Calculated properties

A neutral Fe-site vacancy in wolframite-type iron orthovanadate (24-atom cell) was studied in r2SCAN+rVV10 (remark: not the ground state), where its net spin moment of the cell equals 12 μB and its largest spin moment on one atom equals 3.913 μB.